Simulation summary

HSE06 run on F_O defect in a-In-Ga-O (In/Ga = 1/1), mean across 3 sites, local environment of the replaced O: 2 × In + 1 × Ga (remark: a learned potential made the glass; not checked against measurements; some sites trap no further electrons; some of its traps are shallow in r2SCAN, and may ionise in a larger cell) finished: transition level ε(-/+) measured down from the CBM = -0.59 eV
scalar-relativistic Hartree-Fock run on neutral As atom interacting with a neutral Tl atom in vacuum, lowest electronic state found, unrestricted calculation (remark: unlike r2SCAN's) finished: net unpaired electron count at an internuclear distance of 0.4 Å = 2, net unpaired electron count at an internuclear distance of 0.8 Å = 2, net unpaired electron count at an internuclear distance of 2 Å = 2
CCSD(T)//ωB97X-D3(BJ) run on gas-phase proton-transfer reaction IrCl(CO)3 + HCOOH → Ir(HCOO)(CO)3 + HCl (remark: the same calculation in ωB97M-V missed its lab check on transition metals' reaction enthalpies) finished: enthalpy of reaction at 298 K = 40.7 kJ mol⁻¹
one-shot HSE06 on r2SCAN+rVV10 orbitals and geometries run on a free-standing (110) film of 6 cation layers cut from tetragonal (P42/nmc) Hf0.5Zr0.5O2, indexed on a 3.6 × 3.6 × 5.2 Å cell, Hf and Zr in alternate planes, with 1 HCl taken up on each face per 26 Å² cell (remark: not checked against measurements) finished: E(parent bulk) − E(monoclinic P21/c bulk) = 125.9 meV per cation
r2SCAN + Boltzmann transport with a constant mean free path run on LiNi2Si in Fm-3m, r2SCAN structure (remark: this method missed its lab check; the bands' parts of the mean Hall coefficient nearly cancel, so unequal scattering could change even its sign) finished: effective carrier density derived from the magnitude of the averaged Hall coefficient at 295 K = 54.9 ×10²² cm⁻³, Hall mobility at 295 K divided by the mean free path in nm = 0.180 cm2/V·s
rev-vdW-DF2 run on adsorbed CH3NCH2 on silicon-terminated MoSi2(10-11) (hexagonal polymorph) finished: ΔZPVE on adsorption = 0.08 eV, adsorbate net charge from Bader charge analysis = -1.27 e, ΔWF on adsorption, 1.07 nm² per adsorbate = -0.58 eV, top harmonic vibrational frequency of the adsorbed species = 3026 cm⁻¹
transition-state theory on optB88-vdW//r2SCAN+rVV10 run on bare (110) face of tungsten, H2 adsorbed on a full inhibitor layer of butanal (bound by butanal → C4H7O* + ½ H2; 4.0 per nm²), A = 1.48 nm², P = 10 Pa (remark: r2SCAN+rVV10 missed its lab check on layers' densities and losses) finished: common logarithm of the fraction of sites occupied by the intact molecule at equilibrium at 250 °C, disregarding reactions = -8.0
RPBE//r2SCAN+rVV10 run on HBr-adsorbed anatase TiO2(101) (2.6 HBr/nm², initially bare), removal of one surface atom as H2O(g), 1.16 nm² supercell (remark: not checked against measurements; an upper bound) finished: minimum removal energy over the sites sampled, any ligands coming from the surface = 0.60 eV